cubic diamond (carbon), substitutional chlorine, N↑ − N↓ equivalent to 2 μB at q = -1 and 1 μB at q = -2 | DD-r2SCAN (remark: such values missed their lab check) | relaxation energy in charge state -1, from the equilibrium geometry of charge state -2: 0.18 eV | Huang–Rhys S of the final charge state -1 after a vertical transition at the geometry of charge state -2: 2.4 | effective vibrational energy ħΩ of the charge -1 state along the -1/-2 configuration coordinate: 74 meV | relaxation energy in charge state -2, from the equilibrium geometry of charge state -1: 0.19 eV | Huang–Rhys S of the final charge state -2 after a vertical transition at the geometry of charge state -1: 2.5 | effective vibrational energy ħΩ of the charge -2 state along the -1/-2 configuration coordinate: 77 meV
zinc-blende ZnS (space group No. 216), phosphorus substitutional on sulfur, N↑ − N↓ equivalent to 1 μB at q = 0 and 0 μB at q = -1 | r²SCAN (remark: from an extrapolated curve; such values missed their lab check) | relaxation energy in charge state 0, from the equilibrium geometry of charge state -1: 0.24 eV | Huang–Rhys S of the final charge state 0 after a vertical transition at the geometry of charge state -1: 11
HfZrO4 (space group Pc), vacancy of O next to a vacancy of O, on the O site with 2 Hf + 1 Zr neighbours at a mean 2.11 Å and the O site with 2 Hf + 2 Zr neighbours at a mean 2.19 Å, net spin 0 μB at charge -2 and 1 μB at charge -3 | DD-r2SCAN (remark: one charge is never the lowest (negative U); such values missed their lab check) | relaxation energy in charge state -2, from the equilibrium geometry of charge state -3: 0.90 eV | Huang–Rhys S of the final charge state -2 after a vertical transition at the geometry of charge state -3: 25 | effective vibrational energy ħΩ of the charge -2 state along the -2/-3 configuration coordinate: 29 meV | relaxation energy in charge state -3, from the equilibrium geometry of charge state -2: 0.68 eV | Huang–Rhys S of the final charge state -3 after a vertical transition at the geometry of charge state -2: 17 | effective vibrational energy ħΩ of the charge -3 state along the -2/-3 configuration coordinate: 29 meV
diamond cubic Si (space group Fd-3m), Sb on Si's site next to Te on Si's site, net spin 0 μB at charge +3 and 1 μB at charge +2 | HSE (remark: the pair isn't bound at some charges; such values missed their lab check) | relaxation energy in charge state +3, from the equilibrium geometry of charge state +2: 0.24 eV | Huang–Rhys S of the final charge state +3 after a vertical transition at the geometry of charge state +2: 15 | effective vibrational energy ħΩ of the charge +3 state along the +3/+2 configuration coordinate: 15 meV | relaxation energy in charge state +2, from the equilibrium geometry of charge state +3: 0.17 eV | Huang–Rhys S of the final charge state +2 after a vertical transition at the geometry of charge state +3: 16 | effective vibrational energy ħΩ of the charge +2 state along the +3/+2 configuration coordinate: 11 meV
monoclinic zirconium dioxide, selenium substitutional on oxygen, 4-fold Zr-coordinated O site, mean distance 2.21 Å, total magnetic moment 1 μB for q = +5 and 0 μB for q = +4 | r²SCAN (remark: it has rearranged away from the named sites; one charge is never the lowest (negative U); an unsure charge correction; one charge would lose its carrier to a band; from an extrapolated curve; such values missed their lab check) | relaxation energy in charge state +5, from the equilibrium geometry of charge state +4: 0.64 eV | Huang–Rhys S of the final charge state +5 after a vertical transition at the geometry of charge state +4: 16
3C-silicon carbide (space group No. 216), ruthenium substitutional on silicon, N↑ − N↓ equivalent to 1 μB at q = +1 and 0 μB at q = 0 | r²SCAN (remark: such values missed their lab check) | relaxation energy in charge state +1, from the equilibrium geometry of charge state 0: 0.21 eV | Huang–Rhys S of the final charge state +1 after a vertical transition at the geometry of charge state 0: 2.4 | effective vibrational energy ħΩ of the charge +1 state along the +1/0 configuration coordinate: 72 meV | relaxation energy in charge state 0, from the equilibrium geometry of charge state +1: 0.21 eV | Huang–Rhys S of the final charge state 0 after a vertical transition at the geometry of charge state +1: 2.5 | effective vibrational energy ħΩ of the charge 0 state along the +1/0 configuration coordinate: 74 meV
wurtzite aluminum nitride (space group No. 186), iridium substitutional on aluminum, N↑ − N↓ equivalent to 0 μB at q = +2 and 1 μB at q = +1 | DD-r2SCAN (remark: such values missed their lab check) | relaxation energy in charge state +2, from the equilibrium geometry of charge state +1: 0.77 eV | Huang–Rhys S of the final charge state +2 after a vertical transition at the geometry of charge state +1: 13 | effective vibrational energy ħΩ of the charge +2 state along the +2/+1 configuration coordinate: 53 meV | relaxation energy in charge state +1, from the equilibrium geometry of charge state +2: 0.81 eV | Huang–Rhys S of the final charge state +1 after a vertical transition at the geometry of charge state +2: 13 | effective vibrational energy ħΩ of the charge +1 state along the +2/+1 configuration coordinate: 54 meV